Calculated properties

Q: What does r²SCAN+rVV10 give for Si2Se3 (R-3m) (on the lattice of Ge2Se3)?
A: The density of states within about 0.2 eV of the Fermi level is 0.252 states/eV per atom.

Q: What does MS1 give for AuNi4 (R-3m) (at 8 GPa) (remark: doubtful: the cells may be in different spin or electronic states, so their differences needn't come from the stated change)?
A: The density of states within about 0.2 eV of the Fermi level is 0.902 states/eV per atom, the spin polarisation near the Fermi level is -66.94 % and the largest spin moment on one atom is 0.834 μB.

Task: estimate the r2SCAN result for NbRh2 (P6_3/mmc).
Answer: density of states within about 0.2 eV of the Fermi level 0.962 states/eV per atom, Drude plasma energy (mean over directions) 3.939 eV, Drude plasma energy (in the basal plane) 3.414 eV, Drude plasma energy (along c) 4.821 eV, resistivity times mean free path, ρλ (mean over directions) 10.57 10⁻¹⁶ Ω m² and resistivity times mean free path, ρλ (in the basal plane) 15.46 10⁻¹⁶ Ω m²

Q: What does MS-PBEl give for VW (Cmmm)?
A: The density of states within about 0.2 eV of the Fermi level is 0.918 states/eV per atom and the mean Fermi velocity is 4.990 10⁵ m/s.

Q: What does PBEsol give for Mn2PSiY (I4mm)?
A: The density of states within about 0.2 eV of the Fermi level is 0.614 states/eV per atom, the spin polarisation near the Fermi level is -29.02 %, the shear modulus (Hill average) is 88.91 GPa, the Young's modulus (Hill average) is 224.6 GPa, the elastic constant C11 is 251.2 GPa and the elastic constant C12 is 133.1 GPa.

Q: What does MS0 give for Ag2Ca3 (Immm)?
A: The density of states within about 0.2 eV of the Fermi level is 0.684 states/eV per atom.

Q: What does mBEEF give for hexagonal Pd2Si?
A: The density of states within about 0.2 eV of the Fermi level is 0.194 states/eV per atom.

Q: What does PBEsol give for Hf2N3W (Immm)?
A: The density of states within about 0.2 eV of the Fermi level is 0.361 states/eV per atom.

Q: What does r2SCAN give for MgYPdAg (R3m) (on the lattice of MgLaPdAg)?
A: The density of states within about 0.2 eV of the Fermi level is 0.596 states/eV per atom, the mean Fermi velocity is 5.571 10⁵ m/s, the Drude plasma energy (mean over directions) is 5.301 eV, the Drude plasma energy (in the basal plane) is 5.908 eV, the Drude plasma energy (along c) is 3.806 eV and the resistivity times mean free path, ρλ (mean over directions) is 12.52 10⁻¹⁶ Ω m².

Task: estimate the r2SCAN result for NbTi2CN2 (Amm2).
Answer: density of states within about 0.2 eV of the Fermi level 0.633 states/eV per atom, Drude plasma energy (mean over directions) 3.086 eV and resistivity times mean free path, ρλ (mean over directions) 13.45 10⁻¹⁶ Ω m²

Q: What does TASK give for CGe3Hf2Pb2 (Pmm2)?
A: The density of states within about 0.2 eV of the Fermi level is 0.453 states/eV per atom.

Q: What does BLYP give for AlAuTa (P4/nmm)?
A: The density of states within about 0.2 eV of the Fermi level is 0.495 states/eV per atom.

Q: What does HISS give for AlRu2Sc3 (P4/mmm)?
A: The density of states within about 0.2 eV of the Fermi level is 0.361 states/eV per atom.

Task: estimate the r²SCAN+rVV10 result for 3R-S2Ta (R3m).
Answer: density of states within about 0.2 eV of the Fermi level 0.748 states/eV per atom and mean Fermi velocity 2.692 10⁵ m/s

Q: What does r²SCAN+D3(BJ)-ATM give for tetragonal Ge2Mo (+3% shear strain between [001] and [100])?
A: The density of states within about 0.2 eV of the Fermi level is 0.157 states/eV per atom, the mean Fermi velocity is 4.333 10⁵ m/s, the energy relative to the unstrained cell is 7.007 meV/atom and the shear stress is 4.999 GPa.

Task: estimate the HISS result for CuGdGe2Mn (I-4m2).
Answer: density of states within about 0.2 eV of the Fermi level 0.294 states/eV per atom, spin polarisation near the Fermi level -51.05 % and largest spin moment on one atom 7.143 μB